Simulation summary

An O atom (neighbours Ga at 1.84 Å (which has 4 O), In at 2.11 Å (5 O), In at 2.12 Å (4 O); 2.98 Å from the defect) at an O vacancy (charge +2; the missing O was bonded to 2 In and 2 Zn; nearest metals Zn at 2.3 Å, In at 2.5 Å, Zn at 3.1 Å, Ga at 3.3 Å and In at 3.3 Å) in low-density amorphous InGaZnO4 (5.24 g/cm³) was studied in LAK on r2SCAN geometries (remark: such values missed their lab check; a learned potential made the glass), where its ¹⁷O QCC (C_Q) equals 5.36 MHz and its asymmetry parameter of the nuclear quadrupole interaction equals 0.35.
An O atom (bonded to 3 Ga; 2.48 Å from the defect) at an O vacancy holding two H (charge +2; as one H on metal and a hydroxyl; the missing O was bonded to 3 Ga; nearest metals Ga at 1.8 Å, Ga at 1.8 Å, Ga at 2.6 Å, Ga at 3.1 Å and Ga at 3.5 Å) in a-Ga2O3 was studied in r2SCAN (remark: such values missed their lab check; a learned potential made the glass), where its ¹⁷O QCC (C_Q) equals 5.77 MHz and its asymmetry parameter of the nuclear quadrupole interaction equals 0.23.